Calculated properties

Calculations on interstitial Ti in wurtzite GaN (P63mc) (charge +3, spin 1/2, about Cs symmetry, nucleus: Ga with 4 N at 1.93 to 2.05 Å, 4.2 Å from the atom with the most spin, mean of 2 alike) with DD-PBE0 on HSE06 geometries yield an e²qQ/h for ⁶⁹Ga of 26.9 MHz and a Voronoi spin population of the atom of 0.000 electrons.

Calculations on a vanadium-on-Ga substitution in indium gallium zinc oxide InGaZnO4 (P2/m) (Ga and Zn ordered in rows, charge +1, spin 1/2, about Cs symmetry, nucleus: Ga with 4 O at 1.85 to 1.87 Å, 3.23 Å from the atom with the most spin) with r2SCAN on HSE06 geometries yield an e²qQ/h for ⁶⁹Ga of 6.64 MHz and a Voronoi spin population of the atom of 0.000 electrons.

With PBEsol on HSE06 geometries, we obtain for a Ti-on-Ga substitution adjacent to a Ga vacancy (Ti_Ga–V_Ga) in monoclinic Ga2O3 (charge 0, spin 1, on the Ga site with 4 O at a mean 1.84 Å and the Ga site with 4 O at a mean 1.84 Å, about C2h symmetry, nucleus: Ga with 4 O at 1.83 to 1.86 Å, 4.28 Å from the atom with the most spin, mean of 2 alike) an e²qQ/h for ⁶⁹Ga of 14.7 MHz and a Voronoi spin population of the atom of 0.000 electrons.